a single Co adatom at a close-packed step of Cu(100) | transition-state theory on r2SCAN+rVV10 (remark: this method missed its lab check on barriers; the prefactor is assumed, and may be tenfold off) | rate per path of descending the step by exchange (25 °C) 570 s⁻¹ | rate per path of descending the step by exchange (100 °C) 53000 s⁻¹ | rate per path of descending the step by exchange (250 °C) 9.4e+06 s⁻¹ | rate per path of descending the step by exchange (400 °C) 1.7e+08 s⁻¹